Simulation summary

With HSE06, we obtain for Sr₁₂P₆O in R3̄, rhombohedral a theoretical band gap of 0.00 eV.
With HSE06, we obtain for MgGeF₆ in R3̄, rhombohedral a theoretical least direct gap of 8.73 eV and a theoretical band gap with spin-orbit coupling of 8.72 eV.
Calculations on C₉H₄S₄ in C2/c, monoclinic with r2SCAN+rVV10 yield a formation energy of 0.13 eV/atom.
With r2SCAN+U, we obtain for NiPtTaO₆ in P4₂nm, tetragonal a states at the Fermi level per eV per atom of its element (Ni 3d) of 0.20, a states at the Fermi level per eV per atom of its element (Pt 5d) of 0.76, a states at the Fermi level per eV per atom of its element (Ta 5d) of 0.061 and a states at the Fermi level per eV per atom of its element (O 2p) of 0.27.